Calculated properties

Formula; Space group; Functional; E_f [eV atom⁻¹]
Mg₈Pt₄Pd₂ZnIn; P2/m; PBEsol; -0.62